According to PET-OMat-S (machine-learned potential), Cs2MnI5Br (I4mm) has an average volume per atom of 43 Å³/atom. At the DFT (LDA) level, LaYIn2S6 (Pmn2_1) shows a mh* (harmonic average over directions) of 0.528 m₀. At the DFT-PBEsol level, RaAsH (R3m) (remark: doubtful) shows a mean clamped-ion dielectric constant of 7.792 and an isotropically averaged refractive index n(λ → ∞) of 2.791. At the r²SCAN+D3(BJ) level, Ta2Ti3C2N3 (P-6m2) shows a magnetic moment per atom of 0.2 μ_B/atom. At the DD-PBE0 level, Al4Te3SeAt4 (P1) (at 0.5 GPa) shows a theoretical band-gap energy of 2.2 eV. At the DFT (r2SCAN) level, GaAs (P6_3/mmc) shows a mean density of states in a window of roughly ±0.2 eV centred on EF of 0.387 states/eV per atom, a ⟨vF⟩ of 8.337 10⁵ m/s and an energy relative to zinc blende of 454.8 meV atom⁻¹. At the PET-MAD-S 1.6+D3(BJ) (machine-learned potential) level, TiSn3S3Se5 (P3m1) shows a Voigt–Reuss–Hill shear modulus of 20.74 GPa, a Hill-averaged Young's modulus of 52.28 GPa, a C11 of 115.4 GPa, a C12 of 36.07 GPa, a C13 of 12.54 GPa and a C33 of 35.85 GPa. In experiments on K2SnCl6 (Fm-3m), the formation enthalpy is -1518 kJ/mol (single crystal, 298 K). At the r²SCAN+rVV10 level, K2SnCl6 (P-3m1) shows a heat of formation of -1.8 eV per atom. At the rVV10 level, LaH2I (P-3m1) shows a bulk modulus K of 35 GPa. At the DFT-PBEsol level, VIrCo (P6_3/mmc) (-1.5% biaxial strain in the (0001) plane) shows an average volume per atom of 12 Å³/atom. According to DFT-PBEsol, CoAl4 (I4/m) has a mean density of states in a window of roughly ±0.2 eV centred on EF of 0.475 states/eV per atom, a Voigt–Reuss–Hill shear modulus of 42.78 GPa, a Hill-averaged Young's modulus of 114.9 GPa, a C11 of 192.6 GPa, a C12 of 85.14 GPa and a C13 of 85.50 GPa. According to MACE-MPA-0 (machine-learned potential), Cu5Sn2 (P4/mmm) has a lowest Γ-point phonon frequency excluding acoustic modes (imaginary reported as negative) of 74.04 cm⁻¹.